Calculated properties

When an In atom (with a share of the trapped electrons; neighbours O at 2.05, 2.17, 2.19 and 2.40 Å; nearest metal In at 2.94 Å; 1.55 Å from the defect) at an O vacancy (charge 0; the missing O was bonded to 2 In and 1 Zn; nearest metals In at 1.5 Å, In at 1.9 Å, Zn at 2.1 Å, Zn at 3.6 Å and In at 3.6 Å) in amorphous In-Zn mixed oxide with a molar In-to-Zn ratio of 2:1 is calculated with r2SCAN (remark: such values missed their lab check, which had only other elements; a learned potential made the glass; includes a lasting rearrangement of the glass), the ¹¹⁵In quadrupole coupling C_Q (eQV_zz/h) is -225 MHz and the quadrupole asymmetry parameter η is 0.20.
We ran LAK on r²SCAN geometries on an In atom (bonded to 6 O at 2.07 to 2.38 Å) in amorphous In-Zn mixed oxide with a molar In-to-Zn ratio of 5:1 (defect-free, quenched sample 4) (remark: such values missed their lab check, which had only other elements; a learned potential made the glass) and found that its ¹¹⁵In quadrupole coupling C_Q (eQV_zz/h) is 188 MHz.
We ran HSE06 on r²SCAN geometries on an In atom (bonded to 6 O; 3.75 Å from the defect) at an O vacancy holding two H (charge +2; as one H on metal and a hydroxyl; the missing O was bonded to 2 In and 2 Ga; nearest metals Ga at 1.7 Å, In at 2.3 Å, In at 2.4 Å, Ga at 2.6 Å and In at 3.5 Å) in non-crystalline In–Ga–Zn oxide with [In]:[Ga]:[Zn] = 3:2:1 (remark: such values missed their lab check, which had only other elements; a learned potential made the glass; the sign means little, as η is near 1) and found that its ¹¹⁵In quadrupole coupling C_Q (eQV_zz/h) is 241 MHz.
When an In atom (bonded to 5 O; 2.75 Å from the defect) at interstitial H (charge -1; as a hydroxyl; nearest metals Ga at 2.6 Å, In at 2.7 Å, In at 2.7 Å, In at 2.8 Å and Ga at 3.0 Å) in amorphous In-Ga mixed oxide with a molar In-to-Ga ratio of 2:1 is calculated with LAK on r²SCAN geometries (remark: such values missed their lab check, which had only other elements; a learned potential made the glass; it may ionize in a larger cell; metals trap two of the electrons, and in HSE06 such forms are almost never as stable as charge +1; the sign means little, as η is near 1), the ¹¹⁵In quadrupole coupling C_Q (eQV_zz/h) is 105 MHz.